Formula & Symmetry & System & Theory & Remark & Result \\
\hline
CaIn2O4 & Cmcm & +1.5% biaxial strain in the (100) plane & hybrid DFT (HSE06) & - & a 3.174 Å; b-axis lattice constant 10.72 Å; c 10.61 Å; density 6.140 g cm⁻³; mean distance to the closest neighbouring atom 2.186 Å; d_min(Ca–first shell) 2.303 Å \\
ZrGeO4 & I41md & - & GW (G0W0@HSE06) & - & calculated minimum direct band gap 4.495 eV \\
orthorhombic InAl2B2N5 & Imm2, no. 44 & uniaxial strain ∥ [001]: +3% & DFT (r2SCAN) & - & atomic volume 9 Å³ per atom \\
Y4Te5Se3 & Fmm2 & - & PET-MAD-S 1.6 (machine-learned potential) & - & bulk modulus B_0 63 GPa \\
tetragonal ScYPt2 & P4/mmm, no. 123 & - & hybrid DFT (HSE06) & - & lowest optical-branch frequency at the BZ center (negative for an imaginary mode) 66.05 1/cm \\
Sc3Ru2Au & P4/mmm & - & DFT (PBEsol) & - & atomic volume 17 Å³ per atom \\
trigonal InMnGaF6 & P312, no. 149 & (0001) biaxial strain, ε = +3% & hybrid DFT (HSE06) & doubtful: two programs disagree under PBEsol & c 5.756 Å; mean distance to the closest neighbouring atom 2.048 Å; d_min(F–first shell) 1.918 Å; strain perpendicular to the (0001) plane -3.545 % \\
orthorhombic BaCu4As2 & Cmmm, no. 65 & - & hybrid DFT (HSE06) & - & lowest optical-branch frequency at the BZ center (negative for an imaginary mode) -32.33 1/cm \\